{"compound": "ZrTiAs2", "space_group": "P3m1", "system": "P3m1 ordered phase, 23% dissimilar pairs", "method": "PET-OMat-S (machine-learned potential)", "energy relative to the P-6m2 order with 27% unlike pairs [meV/atom]": 2.839}